crystal  symmetry  theory  γ_surf [J/m²]
Al2 Hf1 Sc3 Tc2 (1 0 0) surface  Pn-3m, cubic  DFT-r2SCAN  2.07